PW91 run on PbSi3Ge2Sn2 in Fmm2 finished: electronic DOS in a window of about ±0.4 eV centered on the Fermi energy = 0.092 states/eV per atom
rVV10 run on Zr3TiN4 in Pm-3m finished: electronic DOS in a window of about ±0.4 eV centered on the Fermi energy = 0.399 states/eV per atom
PBE run on tetragonal Sr₂TiNbO₆ in P4/mmm, V(O) (q = 0) defect (next to 2 Ti), 30 atoms/cell finished: electronic DOS in a window of about ±0.4 eV centered on the Fermi energy = 0.305 states/eV per atom
PBEsol run on TaNbAl6 in C2/m, neutral Al vacancy (next to 8 Al, 3 Nb and 1 Ta), 24-atom cell finished: electronic DOS in a window of about ±0.4 eV centered on the Fermi energy = 0.386 states/eV per atom
PBEsol run on monoclinic Ti₂CoNiSi₂ in P2₁/m finished: electronic DOS in a window of about ±0.4 eV centered on the Fermi energy = 0.730 states/eV per atom
PBEsol run on MnFe5 in P-3m1, Cr substituting for Fe (next to 6 Fe and 2 Mn), 6.67% Cr (remark: doubtful) finished: electronic DOS in a window of about ±0.4 eV centered on the Fermi energy = 1.032 states/eV per atom, spin polarisation of the electronic states near the Fermi level = 35.61 %, total spin magnetic moment of the cell = 31.76 μ_B, maximum local spin moment = 2.131 μ_B
r²SCAN+rVV10 run on beta-titanous chloride (remark: doubtful) finished: electronic DOS in a window of about ±0.4 eV centered on the Fermi energy = 0.383 states/eV per atom, spin polarisation of the electronic states near the Fermi level = 28.61 %
r2SCAN run on orthorhombic SnBi in Imm2, V(Bi) (q = 0) defect, biaxially strained by +2.4% in the (100) plane, cell of 32 atoms finished: electronic DOS in a window of about ±0.4 eV centered on the Fermi energy = 0.504 states/eV per atom